First-principles data

GeCl₃ [#148] | GW (G0W0@HSE06) (remark: doubtful: the result may owe much to the strain of another method's geometry) | reflectivity R(λ = 589 nm) 6.033 % | optical constant n at 589 nm 1.651 | optical constant n at 193 nm 1.916 | Im(ñ) at 193 nm 0.000
Ta₂NbWCo₈ [#115] | r2SCAN (remark: doubtful: two programs disagree under PBEsol) | reflectivity R(λ = 589 nm) 62.79 % | Im(ñ) at 589 nm 3.893 | Im(ñ) at 193 nm 2.426
Sr₂Rh₂GeSi [#99] | vdW-DF2 | reflectivity R(λ = 589 nm) 42.30 % | optical constant n at 589 nm 2.157 | Im(ñ) at 589 nm 2.233 | optical constant n at 193 nm 1.287 | Im(ñ) at 193 nm 1.381
MgHg3S2Se2 [R3m], -1% biaxial strain in the (0001) plane | r2SCAN | reflectivity R(λ = 589 nm) 24.64 % | optical constant n at 589 nm 2.864 | Im(ñ) at 589 nm 0.522 | optical constant n at 193 nm 2.374 | Im(ñ) at 193 nm 1.586
ordered Al₀.₅Ga₀.₅B₂ [#71] | v2-sregTM | reflectivity R(λ = 589 nm) 77.04 % | optical constant n at 589 nm 1.540 | Im(ñ) at 589 nm 4.515 | optical constant n at 193 nm 2.451 | Im(ñ) at 193 nm 3.035
CdGa₂HfO₆ [#187] | PBEsol | reflectivity R(λ = 589 nm) 14.32 % | optical constant n at 589 nm 2.167 | Im(ñ) at 589 nm 0.297 | optical constant n at 193 nm 2.295 | Im(ñ) at 193 nm 1.000
rock-salt ZnS, ε_biax = -2.4% in the (001) plane | r2SCAN (remark: doubtful: the smearing may have much effect on the result) | reflectivity R(λ = 589 nm) 26.91 % | optical constant n at 589 nm 3.156 | Im(ñ) at 589 nm 0.002 [experiment: unstrained ZnS (phase not stated): refractive index 2.35 (nominal, over 0.4-20 um)]
CaMoO₃ [#140], constrained to the SrMoO₃ lattice | PBEsol | reflectivity R(λ = 589 nm) 49.25 % | optical constant n at 589 nm 0.340 | Im(ñ) at 589 nm 0.940 | optical constant n at 193 nm 2.343 | Im(ñ) at 193 nm 0.964
NiSi [#59], +1.12% shear deformation between [001] and [010] | LDA | reflectivity R(λ = 589 nm) 53.38 % | optical constant n at 589 nm 3.451 | Im(ñ) at 589 nm 3.131 | optical constant n at 193 nm 1.762 | Im(ñ) at 193 nm 2.740 [experiment: NiSi (Pnma): refractive index 1.167 (at 213.8 nm, polycrystalline film)]
RuIrCo [#25] | r2SCAN | reflectivity R(λ = 589 nm) 74.74 % | optical constant n at 589 nm 3.199 | optical constant n at 193 nm 0.872
Bi₂SiN₂O₂ [#164] | GW (G0W0@r²SCAN) | reflectivity R(λ = 589 nm) 25.46 % | optical constant n at 589 nm 3.035 | Im(ñ) at 589 nm 0.065 | optical constant n at 193 nm 2.086 | Im(ñ) at 193 nm 1.635
MoSnS₂Te₂ [#164] | PBEsol | reflectivity R(λ = 589 nm) 60.73 % | optical constant n at 589 nm 2.707 | Im(ñ) at 589 nm 3.719 | optical constant n at 193 nm 0.994 | Im(ñ) at 193 nm 1.889